Computed values

| crystal | space group | case | functional | remark | energy of substitution [eV] |
|---|---|---|---|---|---|
| tetragonal ordered RhGa0.25Al0.75 | P4/mmm | substitutional gold impurity at the rhodium site (Au_Rh), 1-in-16 replacement | r2SCAN+SOC | doubtful: it includes the strain energy of another functional's geometry | 2.37 |
| 1T-SiTe2 | P-3m1 | substitutional antimony impurity at the tellurium site (Sb_Te), 1-in-36 replacement | rev-vdW-DF2 | doubtful: it includes the strain energy of another functional's geometry | 0.55 |
| monoclinic CuCa2SrBa | P2/m | substitutional potassium impurity at the barium site (K_Ba), 1-in-6 replacement | HSE | - | 0.34 |
| Lu2SiO5 | P21/c | Se substituting for O (site 2 of 5), 1 in 20 | vdW-DF | doubtful: it includes the strain energy of another functional's geometry | 4.78 |
| rhombohedral Al2Ti3Hf2C3 | R-3m | substitutional scandium impurity at the titanium site (Sc_Ti) (3-fold site), 1-in-12 replacement | r2SCAN+SOC | doubtful: it includes the strain energy of another functional's geometry | 0.41 |
| monoclinic HgCd2Mg2Te5 | Cm | substitutional phosphorus impurity at the tellurium site (P_Te) (next to 2 Hg and 2 Mg), 1-in-15 replacement | PET-OMat-S (machine-learned potential) | - | 1.03 |
| MgZr12Al3 | P4/mmm | In substituting for Al (site 2 of 2), 1 in 6 | vdW-DF2 | doubtful: it includes the strain energy of another functional's geometry | 0.66 |
| monoclinic Pb2SrTe3 | C2/m | substitutional bismuth impurity at the lead site (Bi_Pb), 1-in-10 replacement | SevenNet-0 (machine-learned potential) | - | 0.55 |